DFT results

We ran HSE06 on r²SCAN geometries on an O atom (bonded to 3 Ga; 3.55 Å from the defect) at an O vacancy holding one H (charge -1; as H on metal; the missing O was bonded to 1 Ga and 3 Zn; nearest metals Zn at 2.0 Å, Ga at 2.0 Å, In at 2.1 Å, Zn at 2.8 Å and Ga at 2.9 Å) in melt-quenched amorphous InGaZnO$_4$ (quench rate 3 K/ps) (remark: such values missed their lab check; a learned potential made the glass; metals trap two of the electrons, and in HSE06 such forms are almost never as stable as charge +1) and found that its oxygen-17 quadrupolar coupling C_Q is 5.62 MHz.